DFT results

When an O atom (in O4Ru; bonded to Ru, and to C of the surface) of reacted RuO4 (turned into CH3O4Ru (with CH3 from the slab, on Si)) on amorphous SiO2 surface at a coverage of 4.1 Si-CH3 groups per nm² (adsorption density 0.69 nm⁻²) is calculated with HSE06 ΔSCF on r²SCAN+rVV10 geometries (remark: not checked against measurements; one small patch, and a learned potential made the glass; other products may be lower; less sure, as electrons probably drifted into a level that the hole pulls down), the O 1s binding energy minus that of O bonded to Ru in gaseous RuO4 is -1.83 eV. When TiSi2 (Strukturbericht C54), (131) twin boundary, S on Ti site (substituting on the most compressed Ti site, one solute atom per 0.73 nm², with a the shortest axis and c the longest) is calculated with r2SCAN (remark: not checked against measurements; the solute relaxes over 1 Å off that site), the bulk-to-segregation-site energy difference for the solute, substitutional in bulk TiSi2 as reference (negative = exothermic segregation) is 0.01 eV. When CH2F2 on an initially clean (111) surface of CoSi2, topmost layers Si-Co-Si (undissociated, 0.91 molecules/nm²) is calculated with r²SCAN+rVV10, the minimum non-bonding separation of adsorbate F from surface Si is 3.45 angstrom, the maximum change in C–F bond length upon adsorption is 0.003 angstrom and the maximum change in C–H bond length upon adsorption is 0.001 angstrom. When the reaction O-H* + AlMe3 → O-AlMe2* + CH4 (AlMe3 = trimethylaluminium) on amorphous HfO2 with 6.7 OH per nm² (1.19 nm² cell) is calculated with rev-vdW-DF2//r²SCAN+rVV10 (remark: not checked against measurements; one patch of a glass that a learned potential made), the reaction energy to the adsorbed products, relative to the separated reactants is -3.13 eV, the E(separated products) − E(separated reactants) is -2.94 eV and the desorption energy of the gaseous by-product is 0.19 eV.